{"compound": "P-for-Ta substitution in amorphous TaB2", "system": "arithmetic mean over sites", "method": "PBEsol on r2SCAN geometries", "remark": "not checked against measurements; a learned potential made the glass; some hops differ from the host atom's; sites were chosen for an easy hop of the host's atom", "binding energy to a neighboring Ta vacancy (positive = attractive) [eV]": 0.32}
{"compound": "Pd-for-Ta substitution in amorphous Ir45Ta55", "system": "arithmetic mean over sites", "method": "r2SCAN", "remark": "not checked against measurements; a learned potential made the glass; only 1 site gave a value; sites were chosen for an easy hop of the host's atom", "binding energy to a neighboring Ta vacancy (positive = attractive) [eV]": -0.38, "vacancy exchange barrier with a neighboring Ta vacancy [eV]": 0.34}
{"compound": "Pt-for-Ta substitution in amorphous Ta75Si25", "system": "arithmetic mean over sites", "method": "r2SCAN", "remark": "not checked against measurements; a learned potential made the glass; sites were chosen for an easy hop of the host's atom", "binding energy to a neighboring Ta vacancy (positive = attractive) [eV]": 0.18, "vacancy exchange barrier with a neighboring Ta vacancy [eV]": 0.97, "excess activation energy of vacancy-mediated hopping over Ta's own (hop barrier difference less vacancy binding) [eV]": 0.31}
{"compound": "B on Ta's site in amorphous Ta39Al14N47", "system": "mean over sites", "method": "r2SCAN", "remark": "not checked against measurements; a learned potential made the glass; only 1 site gave a value; sites were chosen for an easy hop of the host's atom", "binding energy to a neighboring Ta vacancy (positive = attractive) [eV]": -0.44, "excess activation energy of vacancy-mediated hopping over Ta's own (hop barrier difference less vacancy binding) [eV]": -0.11}
{"compound": "Ge-for-Ta substitution in amorphous Ta40W35Si25", "system": "arithmetic mean over sites", "method": "PBEsol on r2SCAN geometries", "remark": "not checked against measurements; a learned potential made the glass; only 1 site gave a value; sites were chosen for an easy hop of the host's atom", "binding energy to a neighboring Ta vacancy (positive = attractive) [eV]": 0.29, "vacancy exchange barrier with a neighboring Ta vacancy [eV]": 0.05, "excess activation energy of vacancy-mediated hopping over Ta's own (hop barrier difference less vacancy binding) [eV]": -0.64}